First-principles data

At the DFT (r2SCAN) level, amorphous SiO2/largely crystalline HfO2 with a mixed oxide layer of 75% Ga and 25% W (remark: a learned potential made the glass) shows a threshold shift of 0.185 V, an added thickness of 2.663 Å and an energy per cation from its crystalline oxide of 0.264 eV.

At the DFT (r2SCAN) level, amorphous SiO2/largely crystalline HfO2 with a mixed oxide layer of 50% Ca and 50% Sc (remark: a learned potential made the glass) shows a threshold shift of -0.496 V, an added thickness of 2.023 Å and an energy per cation from its crystalline oxide of -0.313 eV.

At the DFT (r2SCAN) level, amorphous SiO2/largely crystalline HfO2 with a mixed oxide layer of 75% P and 25% Sr (remark: a learned potential made the glass) shows a threshold shift of -0.526 V, an added thickness of 3.506 Å and an energy per cation from its crystalline oxide of -1.205 eV.

At the DFT (r2SCAN) level, amorphous SiO2/largely crystalline HfO2 with a mixed oxide layer of 50% Ga and 50% Nb (remark: a learned potential made the glass) shows a threshold shift of -0.053 V, an added thickness of 2.757 Å and an energy per cation from its crystalline oxide of 0.173 eV.

According to DFT (r2SCAN), amorphous SiO2/largely crystalline HfO2 with an oxide layer of 75% Be and 25% Mg (remark: a learned potential made the glass) has a threshold shift of 0.016 V, an added thickness of 1.179 Å and an energy per cation from its crystalline oxide of 0.341 eV.

According to DFT (r2SCAN), amorphous SiO2/largely crystalline HfO2 with a mixed oxide layer of 75% Ac and 25% Sr (remark: a learned potential made the glass) has a threshold shift of -0.721 V, an added thickness of 3.143 Å and an energy per cation from its crystalline oxide of -0.773 eV.

According to DFT (r2SCAN), amorphous SiO2/largely crystalline HfO2 with an oxide layer of 50% Ag and 50% Lu, at 10.9×10¹⁴ cations/cm² (remark: a learned potential made the glass; this method failed its lab check) has a threshold shift of -1.001 V, an added thickness of 3.247 Å and an energy per cation from its crystalline oxide of 0.097 eV.

At the DFT (r2SCAN) level, amorphous SiO2/largely crystalline HfO2 with a mixed oxide layer of 75% Ra and 25% Dy (remark: a learned potential made the glass) shows a threshold shift of -1.025 V, an added thickness of 3.452 Å and an energy per cation from its crystalline oxide of -0.959 eV.

At the DFT (r2SCAN) level, amorphous SiO2/largely crystalline HfO2 with an oxide layer of 50% Bi and 50% Ca (remark: a learned potential made the glass) shows a threshold shift of -0.897 V, an added thickness of 2.555 Å and an energy per cation from its crystalline oxide of -0.522 eV.

At the DFT (r2SCAN) level, amorphous SiO2/largely crystalline HfO2 with an oxide layer of 75% Th and 25% Mg (remark: a learned potential made the glass) shows a threshold shift of -0.426 V, an added thickness of 2.753 Å and an energy per cation from its crystalline oxide of 0.479 eV.

According to DFT (r2SCAN), amorphous SiO2/largely crystalline HfO2 with a mixed oxide layer of 75% Li and 25% Pr (remark: a learned potential made the glass) has a threshold shift of -0.906 V, an added thickness of 1.416 Å and an energy per cation from its crystalline oxide of -0.600 eV.

According to DFT (r2SCAN), amorphous SiO2/largely crystalline HfO2 with a mixed oxide layer of 50% Y and 50% Zr (remark: a learned potential made the glass) has a threshold shift of -0.286 V, an added thickness of 2.604 Å and an energy per cation from its crystalline oxide of 0.151 eV.

According to DFT (r2SCAN), amorphous SiO2/largely crystalline HfO2 with an oxide layer of 75% In and 25% Ge (remark: a learned potential made the glass) has a threshold shift of -0.143 V, an added thickness of 2.465 Å and an energy per cation from its crystalline oxide of 0.346 eV.

According to DFT (r2SCAN), amorphous SiO2/largely crystalline HfO2 with a mixed oxide layer of 50% Gd and 50% Yb (remark: a learned potential made the glass) has a threshold shift of -0.424 V, an added thickness of 2.588 Å and an energy per cation from its crystalline oxide of 0.010 eV.

At the DFT (r2SCAN) level, amorphous SiO2/largely crystalline HfO2 with a mixed oxide layer of 75% Ta and 25% Mg (remark: a learned potential made the glass) shows a threshold shift of -0.148 V, an added thickness of 2.886 Å and an energy per cation from its crystalline oxide of 0.144 eV.

According to DFT (r2SCAN), amorphous SiO2/largely crystalline HfO2 with an oxide layer of 50% Lu and 50% Pm (remark: a learned potential made the glass) has a threshold shift of -0.480 V, an added thickness of 2.574 Å and an energy per cation from its crystalline oxide of -0.069 eV.

At the DFT (r2SCAN) level, amorphous SiO2/largely crystalline HfO2 with a layer of Ca oxide at 3.6×10¹⁴ cations/cm² (remark: a learned potential made the glass; this method failed its lab check) shows a threshold shift of -0.455 V, an added thickness of 1.026 Å and an energy per cation from its crystalline oxide of -0.793 eV.

According to DFT (r2SCAN), the amorphous-SiO2/mostly crystalline HfO2 interface with a layer of lead oxide (remark: a learned potential made the glass) has a threshold shift of -0.876 V, an added thickness of 3.101 Å and an energy per cation from its crystalline oxide of -0.447 eV.

According to DFT (r2SCAN), amorphous SiO2/largely crystalline HfO2 with an oxide layer of Lu (remark: a learned potential made the glass) has a threshold shift of -0.252 V, an added thickness of 2.473 Å and an energy per cation from its crystalline oxide of 0.138 eV.

According to DFT (r2SCAN), amorphous SiO2/largely crystalline HfO2 with a mixed oxide layer of 75% Sm and 25% Al (remark: a learned potential made the glass) has a threshold shift of -0.410 V, an added thickness of 2.589 Å and an energy per cation from its crystalline oxide of -0.105 eV.

At the DFT (r2SCAN) level, the amorphous SiO2/largely crystalline HfO2 stack with an V–Y oxide layer (50% V, 50% Y) at a total cation areal density of 3.6×10¹⁴ cm⁻² (remark: a learned potential made the glass; this method failed its lab check) shows a threshold shift of -0.202 V, an added thickness of 1.559 Å and an energy per cation from its crystalline oxide of -0.213 eV.

According to DFT (r2SCAN), amorphous SiO2/largely crystalline HfO2 with a mixed oxide layer of 75% Ra and 25% Y (remark: a learned potential made the glass) has a threshold shift of -0.952 V, an added thickness of 3.462 Å and an energy per cation from its crystalline oxide of -0.994 eV.

At the DFT (r2SCAN) level, amorphous SiO2/largely crystalline HfO2 with an oxide layer of 75% Mo and 25% Ta (remark: a learned potential made the glass) shows a threshold shift of -0.420 V, an added thickness of 4.198 Å and an energy per cation from its crystalline oxide of 0.000 eV.

According to DFT (r2SCAN), amorphous SiO2/largely crystalline HfO2 with a mixed oxide layer of 75% B and 25% P (remark: a learned potential made the glass) has a threshold shift of -0.310 V, an added thickness of 2.634 Å and an energy per cation from its crystalline oxide of -0.092 eV.

According to DFT (r2SCAN), amorphous SiO2/largely crystalline HfO2 with a layer of Pr oxide at 3.6×10¹⁴ cations/cm² (remark: a learned potential made the glass; this method failed its lab check) has a threshold shift of -0.309 V, an added thickness of 1.392 Å and an energy per cation from its crystalline oxide of -0.691 eV.

At the DFT (r2SCAN) level, amorphous SiO2/largely crystalline HfO2 with a mixed oxide layer of 75% Li and 25% Mo (remark: a learned potential made the glass) shows a threshold shift of -0.818 V, an added thickness of 1.797 Å and an energy per cation from its crystalline oxide of -0.535 eV.

At the DFT (r2SCAN) level, amorphous SiO2/largely crystalline HfO2 with an oxide layer of 75% Ga and 25% Te (remark: a learned potential made the glass) shows a threshold shift of -0.071 V, an added thickness of 2.450 Å and an energy per cation from its crystalline oxide of 0.113 eV.

According to DFT (r2SCAN), amorphous SiO2/largely crystalline HfO2 with a mixed oxide layer of 75% Eu and 25% Pr (remark: a learned potential made the glass) has a threshold shift of -0.383 V, an added thickness of 2.726 Å and an energy per cation from its crystalline oxide of -0.246 eV.

At the DFT (r2SCAN) level, the amorphous SiO2/largely crystalline HfO2 stack with an Ac–Ce oxide layer (50% Ac, 50% Ce) at a total cation areal density of 3.6×10¹⁴ cm⁻² (remark: a learned potential made the glass; this method failed its lab check) shows a threshold shift of -0.385 V, an added thickness of 1.640 Å and an energy per cation from its crystalline oxide of -0.148 eV.

At the DFT (r2SCAN) level, the amorphous-SiO2/mostly crystalline HfO2 interface with a layer of cerium oxide (remark: a learned potential made the glass) shows a threshold shift of -0.481 V, an added thickness of 2.979 Å and an energy per cation from its crystalline oxide of 0.513 eV.

At the DFT (r2SCAN) level, amorphous SiO2/largely crystalline HfO2 with a mixed oxide layer of 50% Mg and 50% U (remark: a learned potential made the glass) shows a threshold shift of -0.366 V, an added thickness of 2.813 Å and an energy per cation from its crystalline oxide of 0.257 eV.